Within PET-OMat-S (machine-learned potential), CdGePSb [I212121] is found to have a formation energy per atom of 0.01 eV/atom. Within MACE-MPA-0 (machine-learned potential), PbSiN2 [No. 122] (remark: doubtful: it relaxed to a cell whose proportions differ from the given one's by over 8%) is found to have a formation energy per atom of -0.39 eV/atom. Within PBEsol, Ba2Ag3Se2Te2 [No. 139] is found to have a formation energy per atom of -0.70 eV/atom. Within rSCAN, Ca2HfTiO6 [No. 124] (remark: doubtful: it includes the strain energy of another functional's geometry) is found to have a formation energy per atom of -3.57 eV/atom. Within PET-OMat-S (machine-learned potential), Ni2Ge3Si [No. 39] is found to have a formation energy per atom of -0.20 eV/atom. NbSnPtS6 [No. 156] was studied in PET-OMat-S (machine-learned potential) (remark: doubtful: it includes the strain energy of another functional's geometry), where its formation energy per atom equals -0.55 eV/atom. MgRhCuZn [Pmmm] was studied in AM05 (remark: doubtful: it includes the strain energy of another functional's geometry), where its formation energy per atom equals -0.29 eV/atom. Pb3Sn3Se4Te2 [No. 12] was studied in PET-OMAD-S (machine-learned potential), where its formation energy per atom equals -0.42 eV/atom. SrRuCuZn [No. 160] was studied in RPA@PBEsol (remark: doubtful: it includes the strain energy of another functional's geometry), where its formation energy per atom equals 0.08 eV/atom. Within PBEsol, TiV3Cr8 [No. 115] is found to have a formation energy per atom of 0.00 eV/atom. SrAg2SiTe4 [I222] was studied in HSE06, where its formation energy per atom equals -0.59 eV/atom. CrPt7 [No. 225] was studied in LDA (remark: doubtful: it includes the strain energy of another functional's geometry), where its formation energy per atom equals -0.04 eV/atom. Within r2SCAN+rVV10, Ti2Se3Te [No. 160] is found to have a formation energy per atom of -1.06 eV/atom. PbCd6S3Se4 [No. 160] was studied in PET-OMAD-S (machine-learned potential), where its formation energy per atom equals -0.50 eV/atom. Within PET-OMAD-S (machine-learned potential), PtPdAgIn [No. 47] is found to have a formation energy per atom of -0.35 eV/atom. SnPbGe6Se6Te2 [No. 6] was studied in PBEsol, where its formation energy per atom equals -0.25 eV/atom.